Compound; Symmetry; Method; Remark; Result
HfGaS; P4/nmm; PET-OMAD-S (machine-learned potential); -; bulk modulus 128 GPa
ScTiPt4Al2; P4/mmm; MACE-MPA-0 (machine-learned potential); doubtful: it relaxed to a cell whose proportions differ from the given one's by over 8%; formation energy -1.1 eV/atom